Q: What does DD-RSH-CAM give for In on Si's site in 4H-SiC (P63mc) (on the 2b site with 4 C neighbours at a mean 1.89 Å) (remark: this charge state isn't settled)?
A: The minimum In–C interatomic distance in charge state +1 is 2.08 Å, the displacement of In from the lattice site in charge state +1 is 0.03 Å, the minimum In–C interatomic distance in charge state 0 is 2.11 Å, the displacement of In from the lattice site in charge state 0 is 0.03 Å, the minimum In–C interatomic distance in charge state -1 is 2.13 Å and the displacement of In from the lattice site in charge state -1 is 0.01 Å.